{"formula": "La3 Ru2", "sg": "#167", "xc": "HISS", "density of states within about 0.4 eV of the Fermi level [states/eV per atom]": 0.414}
{"formula": "LiMnF4", "sg": "P21/c", "case": "(010) surface, 11.6 Å film", "xc": "LDA+U", "largest spin moment on one atom [μB]": 3.713}
{"formula": "Ag3 Al5", "sg": "#115", "case": "substitutional palladium on the silver site (next to 4 Ag and 8 Al), 1 in 12", "xc": "r2SCAN", "substitution energy [eV]": -1.54}
{"formula": "Mg2 O8 V2 Zn1", "sg": "#12", "xc": "PBEsol", "volume [Å³/atom]": 11.0}
{"formula": "In1 Na5 S4", "sg": "#11", "case": "neutral sodium monovacancy (site 3 of 4), 40-atom cell", "xc": "DD-r²SCANH", "remark": "doubtful", "net spin moment of the cell [μB]": 1}
{"formula": "Ga3 Nb10 Sn3", "sg": "#1", "case": "neutral niobium monovacancy (site 5 of 6), 32-atom cell", "xc": "PBEsol", "density of states within about 0.4 eV of the Fermi level [states/eV per atom]": 0.650}
{"formula": "Au7 Ge6 Pd1 Sn2 Sr4", "sg": "#121", "xc": "r2SCAN", "density [g/cm³]": 9.407, "mean distance to the nearest neighbour [Å]": 2.768, "lattice constant a [Å]": 6.373, "lattice constant c [Å]": 21.81, "mean distance from Pd to its 4 nearest neighbours [Å]": 2.557, "mean distance from Au to its 4 nearest neighbours [Å]": 2.673}
{"formula": "Bi1 Ca1 Cl1 S2(100) slab", "sg": "#12", "case": "6.6 Å film", "xc": "BEEF-vdW", "remark": "doubtful: it includes the strain energy of another functional's geometry", "surface energy [J/m2]": 0.42}
{"formula": "Ru3 Ta1", "sg": "#194", "case": "neutral ruthenium monovacancy, 24-atom cell", "xc": "PBEsol", "density of states within about 0.4 eV of the Fermi level [states/eV per atom]": 1.113}
{"formula": "β-zirconium monosilicide(100) slab", "sg": "#63", "case": "9.3 Å film", "xc": "TM", "work function [eV]": 4.02}
{"formula": "ordered ZnS₀.₂₅Te₀.₇₅(100) slab", "sg": "#121", "case": "14.7 Å film", "xc": "HSE06", "calculated smallest direct gap [eV]": 1.724}
{"formula": "Co4Cu", "sg": "I4/m", "xc": "PBEsol", "net magnetic moment [μB/atom]": 1.28}
{"formula": "Ag4 Cu1 La5(101) slab", "sg": "#123", "case": "14.5 Å film", "xc": "r2SCAN", "work function [eV]": 3.15}
{"formula": "FrLuS2", "sg": "R-3m", "xc": "PBEsol", "elastic constant C44 [GPa]": 28.37, "Poisson's ratio (Hill average)": 0.242, "longitudinal speed of sound in a polycrystal [km/s]": 3.528, "transverse speed of sound in a polycrystal [km/s]": 2.058, "elastic Debye temperature [K]": 225.3}
{"formula": "Ag2 B1 In1 S4(100) slab", "sg": "#82", "case": "13.9 Å film", "xc": "PBEsol", "ionization energy [eV]": 4.90}
{"formula": "Mn1 O4 Ti1(001) slab", "sg": "#13", "case": "7.3 Å film", "xc": "HSE06", "remark": "not the ground state", "surface energy [J/m2]": 1.42}
{"formula": "S3 Sn1 Sr2(001) slab", "sg": "#15", "case": "11.9 Å film", "xc": "HSEsol", "electron affinity [eV]": 1.41}
{"formula": "InAlPSb", "sg": "P3m1", "xc": "r2SCAN", "density of states within about 0.4 eV of the Fermi level [states/eV per atom]": 0.059}
{"formula": "Co7 Rh3(010) slab", "sg": "#38", "case": "12.8 Å film", "xc": "GAM", "remark": "doubtful: it includes the strain energy of another functional's geometry", "surface energy [J/m2]": 2.28}
{"formula": "HgZnSTe", "sg": "P2", "case": "Bi substituting for Te (next to 1 Hg and 3 Zn), 1 in 6", "xc": "rVV10", "substitution energy [eV]": 1.31}
{"formula": "Br4 Cl2 Ru1 Tl2(110) slab", "sg": "#12", "case": "5.7 Å film", "xc": "HSE06", "calculated band gap [eV]": 1.36}
{"formula": "In2 Mg1 O6 Sn1", "sg": "#146", "case": "neutral xenon interstitial, 40-atom cell, from the pure elements", "xc": "WC", "remark": "doubtful: it includes the strain energy of another functional's geometry", "formation energy [eV]": 9.21}
{"formula": "Cd4S3Te", "sg": "Cm", "xc": "r2SCAN", "formation energy [eV/atom]": -0.73}
{"formula": "alpha-sodium monouranate(100) slab", "case": "8.5 Å film", "xc": "PBEsol", "surface energy [J/m2]": 0.53}